| Crystal | Symmetry | System | Theory | Remark | Result |
|---|---|---|---|---|---|
| amorphous In-Ga-Zn oxide (In:Ga:Zn = 1:3:6) | - | Ga atom (with a share of the trapped electrons; neighbours O at 1.88, 1.93 and 1.97 Å; nearest metal Zn at 2.97 Å; 1.75 Å from the defect) at an O vacancy (charge 0; the missing O was bonded to 1 In, 1 Ga and 1 Zn; nearest metals Ga at 1.7 Å, In at 1.8 Å, Zn at 2.5 Å, Zn at 3.3 Å and Zn at 3.5 Å) | HSE06 ΔSCF on r2SCAN geometries | not checked against measurements; a learned potential made the glass | gallium 2p core-level binding energy minus its mean value in the film without defects -0.40 eV |
| gaseous ReS | - | name: rhenium monosulfide | ωB97X-D3(BJ) | a ground state's spin is unsure | d(Re–S) 2.113 angstrom |
| gas-phase reaction SiHMe(OEt)2 + NH3 → SiHMe(NH2)(OEt) + EtOH | - | - | PBE0-D3(BJ) | not checked against measurements | ΔH_298K for the reaction 44.6 kJ mol⁻¹; reaction entropy ΔS_r (298 K, 1 bar) 28 J/(mol K) |
| α-cristobalite SiO2(101) surface with 4.9 single silanol groups per nm² | - | surface O atom (bonded to H and Si, and to Sn of the adsorbate; donating an H bond to O; level with the adsorbate-free surface's top heavy atom) beside intact adsorbed SnCl4, adsorbed at a surface density of 0.61 × 10¹⁴ per cm² | r2SCAN on r2SCAN+rVV10 geometries | - | ground-state Bader charge of O -1.53 e; Bader charge on O in the core-hole state, including the charge of the hole -1.06 e |
| gas-phase reaction La(NiPr2)3 → La(NiPr2)2 + NiPr2 | - | - | a collision-limit estimate on PBE0-D3(BJ) | not checked against measurements | upper bound on log10(k∞/s⁻¹) at 200 °C -17.1; upper bound on log10(k∞/s⁻¹) at 300 °C -10.5; upper bound on log10(k∞/s⁻¹) at 400 °C -5.9 |
| Pmn21-HfO2 (polar orthorhombic) as a freestanding (110) slab 3 cation layers thick | - | pristine surface, indexed using lattice parameters 3.4, 5.1 and 3.8 Å | one-shot HSE06 on r2SCAN+rVV10 orbitals and geometries | not checked against measurements; the k-mesh can miss a band edge | electron affinity from the bulk CBM, averaged over both surfaces 2.39 eV |
| amorphous In-Zn-O with In:Zn = 2:1 | - | In atom (bonded to 5 O; 3.69 Å from the defect) at interstitial H (charge -1; as H on metal; nearest metals Zn at 1.6 Å, In at 2.1 Å, In at 3.1 Å, In at 3.6 Å and Zn at 3.6 Å) | r2SCAN | not checked against measurements; a learned potential made the glass; usually not the lowest form at this charge; without the cell's charged background, about 0.2 eV higher per unit of positive charge; with the core hole its sign may differ | In 1s BE shift (initial state only) vs. mean In BE of the defect-free film 0.12 eV; In 1s binding energy shift in the initial-state approximation, relative to the same atom without the defect -0.19 eV |
| gas-phase dissociation MoCl(PMe3)2⁻ → Mo(PMe3)2⁻ + Cl | - | - | ωB97M-V//ωB97X-D3(BJ) | not checked against measurements; a ground state's spin is unsure | 0 K dissociation energy 5.67 eV |
| half-Heusler MgNiSb | F-43m | - | RPBE + Boltzmann transport | the same calculation in r2SCAN missed its lab check | electron mean free path λ at 295 K, from the ρλ product and the phonon-limited resistivity 11.0 nm; current-weighted mean electron scattering length λ_mfp at 295 K 11.7 nm |
| SiHBr3 adsorbed on the Mo(110) surface | - | - | rev-vdW-DF2 | this method missed its lab check; some starts fell apart, so it may be short-lived | energy of adsorption (negative = exothermic) -1.02 eV; E_f [HBr(g)/SiH4(g)/H2(g) reference] -3.31 eV |
| Tl-doped SiGe (F-43m, 7.3×10²⁰ cm⁻³, 3.12% of Ge sites substituted) | - | ordered alloy, neutral dopants in a periodic supercell, undoped r2SCAN lattice parameters, without SOC | r2SCAN | the same calculation in HSE06 missed its lab check | optical hole mass with E_F shifted rigidly in the undoped host bands to give the same hole count 0.317 m_e; unscreened free-carrier plasma energy from rigid emptying of the undoped host's valence bands to the same hole concentration 1.78 eV |
| fluorine substituting for oxygen in amorphous indium zinc oxide with In:Zn = 1:5 | - | at an O position whose bonds measured 1.98 and 2.01 Å to Zn and 2.16 and 2.23 Å to In before the defect was created | HISS | a learned potential made the glass; not checked against measurements; one site in one model; in a larger cell the conduction band may take its electrons | E_c − ε(+1/-1) -0.71 eV |
| W (110), bare | - | reaction MoOCl4 → MoOCl3* + Cl* at a full inhibitor layer of trimethoxy(propyl)silane (bound by Si(nPr)(OMe)3 → SiC5H13O2* + CH2O* + ½ H2; 2.0 per nm²), A = 1.48 nm², P = 10 Pa | transition-state theory on optB88-vdW//r2SCAN+rVV10 | not checked against measurements; each molecule is taken to wait as the bound ion; the adsorbed precursor is ionized, so this holds only at about one per cell; the inhibitors move aside, over an unknown barrier; with estimated vibrations | Arrhenius activation energy of the surface reaction starting from the adsorbed state at 400 °C 0.59 eV; decadic logarithm of the rate coefficient in s⁻¹ for reaction out of the adsorbed state at 400 °C 7.4; log10 of the forward rate per site in s⁻¹ at 400 °C, ignoring the reverse reaction 4.1 |
| Ru(CH3C(CH2)C(CH2)CH2)(CO)3/Ru(10-15) | - | - | optB88-vdW//rev-vdW-DF2 | the same calculation in rev-vdW-DF2 missed its lab check; some starts fell apart, so it may be short-lived | energy of formation from Ru(s), CH4(g), H2O(g) and H2(g) 6.74 eV |
| Si3H8* → SiH3SiH2SiH2* + H* on the Si-terminated Mo5Si3(110) surface | - | - | rev-vdW-DF2 | this method missed its lab check; it probably has a faster way to split; no saddle, as the path falls straight to the products; a reactant or product has no intact minimum; further bonds break past the saddle | barrier along the proposed path, relative to the gas-phase reactant -2.01 eV |
| amorphous-like RuO2 layer on Ru(0001) with 3.8 surface OH per nm² (modelling Ru's native oxide) | - | reaction O-H* + MoOCl4 → O-MoOCl3* + HCl, A = 1.57 nm² per cell | optB88-vdW//r2SCAN+rVV10 | r2SCAN+rVV10 missed its lab check on barriers; includes a rearrangement of the surface; its electronic state is in doubt; one patch of a glass that a learned potential made; other bonds change too | E_a from the adsorbed state 0.80 eV |
| a-InGaZnO4 at a low density of 5.53 g/cm³ | - | Zn atom (bonded to 4 O; 3.95 Å from the defect) at an O vacancy holding one H (charge -1; as H on metal; the missing O was bonded to 2 In and 1 Zn; nearest metals In at 2.0 Å, In at 2.1 Å, Zn at 2.7 Å, Zn at 3.5 Å and In at 3.6 Å) | LAK on r2SCAN geometries | such values missed their lab check; a learned potential made the glass; it may ionize in a larger cell; metals trap two of the electrons, and in HSE06 such forms are almost never as stable as charge +1 | QCC C_Q for Zn-67 -11.1 MHz |
| gas-phase reaction Hf(CH3)2Cp2 + HOSiH2OSiH2OH → Hf(OSiH2OSiH2OH)(CH3)2Cp + CpH | - | second reactant: a molecular model of a pair of neighbouring silanols; surface modeled: silica | PBE0-D3(BJ)//ωB97X-D3(BJ) | not checked against measurements; a proton relay through the neighboring OH wasn't searched, and can be far lower; another of the model's groups binds in the highest saddle, which may lie too low; part of the path wasn't followed, so the barrier may be higher | enthalpy of the singlet transition state relative to the separated reactants at 298 K 32.9 kJ mol⁻¹ |
| an isolated pair of neutral Ag atoms | - | lowest electronic state found, relative to the separate atoms | scalar-relativistic PBE0 | not checked against measurements | interatomic potential at 2.4 Å -1.430 eV |
| β-Si3N4(0001) surface with OH and NH densities of 6.0 and 6.0 nm⁻², respectively | - | reaction N-H* + Ru(dmpd)2 → N-Ru(dmpd)* + Hdmpd (Ru(dmpd)2 = bis(2,4-dimethylpentadienyl)ruthenium), A = 1.50 nm², P = 10 Pa | transition-state theory on optB88-vdW//r2SCAN+rVV10 | r2SCAN+rVV10 missed its lab check on sticking probabilities; a higher saddle may lie on the way; the slab has a lower form; with estimated vibrations | log10 of the net turnover frequency in s⁻¹ at 150 °C, neglecting competing reactions -15.3; log10 of the net turnover frequency in s⁻¹ at 250 °C, neglecting competing reactions -12.6; log10 of the net turnover frequency in s⁻¹ at 350 °C, neglecting competing reactions -10.7; log10 of the net turnover frequency in s⁻¹ at 450 °C, neglecting competing reactions -9.3 |
| 4-atom Mo cluster on TiN(111) capped by 1 ML F occupying the N sites of the following layer | - | lowest-energy isomer identified, without surface reaction | RPBE | the same calculation in r2SCAN+rVV10 missed its lab check; a larger cell may hold a lower, longer shape; rests on an intact structure that is metastable against reacting with the surface; a cluster changed between flat and heaped in this method; an idealized termination; the flat form isn't level | energy gain per atom on clustering of isolated adatoms (positive if clustering is favorable) 2.39 eV; energy to remove one atom from the cluster as an isolated adatom 3.53 eV; formation energy per metal atom (reference: bulk metal) 3.25 eV; average binding energy per atom of the supported cluster, free-atom reference (positive = bound) 2.40 eV; ΔE of fission into supported clusters of size 2 and 2 2.32 eV |
| tetragonal (P42/nmc) Hf0.5Zr0.5O2 with Ge on 6.25% of the cation sites | - | clamped to the polar phase's (111) plane at +1% biaxial strain, in its own lowest orientation, one quasi-random Hf15Zr15Ge2O64 cell | HSE06 on r2SCAN+rVV10 geometries | the same calculation in r2SCAN+rVV10 missed its lab check; the tetragonal cell is distorted, and is tetragonal only on average | energy relative to the polar orthorhombic Pca2_1 film 1.0 meV per formula unit |
| amorphous Si2N2O with 1.7 NH2, 3.4 OH and 3.4 NH per nm² | - | reaction O-H* + MoF6 → O-MoF5* + HF, 1.18 nm² cell | r2SCAN+rVV10 | this method missed its lab check on barriers; its edge-sharing tetrahedra may be unusually reactive; one patch of a glass that a learned potential made; the slab has a lower form | transition-state energy relative to the separated reactants -0.54 eV |
| amorphous In-Ga-Zn oxide (In:Ga:Zn = 3:1:2) | - | In atom (with a share of the trapped electrons; neighbours O at 2.08, 2.09, 2.14 and 2.14 Å; H at 1.98 Å; nearest metal Zn at 3.11 Å; 1.98 Å from the defect) at an O vacancy holding one H (charge -1; as H on metal; the missing O was bonded to 3 In and 1 Zn; nearest metals In at 1.7 Å, In at 2.1 Å, In at 2.5 Å, In at 2.7 Å and Zn at 3.7 Å) | r2SCAN | a learned potential made the glass; it may ionize in a larger cell; metals trap two of the electrons, and in HSE06 such forms are almost never as stable as charge +1 | excess s-electron population in the atomic sphere over that of the same atom in the absence of the defect 0.06 |